Simulation summary

formula & space group & case & theory & frequency of the lowest Γ-point optical mode (negative values denote imaginary frequencies) [cm⁻¹] \\
\hline
Hg$_{7}$Se$_{6}$Te & #160 & at 2 gigapascals & DFT-PBEsol & 11.67 \\
PdPtNi$_{2}$ & #123 & - & EAM (force field) & 119.7 \\